compound, symmetry, system, theory, Ir isomer shift relative to Ir metal [mm/s]
Ba8IrAg2Au, P2/m, 193Ir Mössbauer spectrum, r²SCAN, 3.11